HSE06+D3(BJ) predicts that C12H10CuN12 (space group P-1) (biaxially strained by +1.5% in the (001) plane) has a calculated Eg of 3.81 eV.

PBEsol+D3 gives Ag2ZnSiS4 (space group Pc) (P = 1.5 GPa) a conduction-band effective mass of 0.20 m_e.

DFT (r2SCAN) gives Hf3ZrO8 (space group P-4m2) (biaxially strained by -3% in the (001) plane) an average volume per atom of 10.5 Å³ per atom.

AM05 predicts that Rb3TaS4 (space group I-43m) has a hole conductivity effective mass (directional harmonic mean) of 1.628 m_e.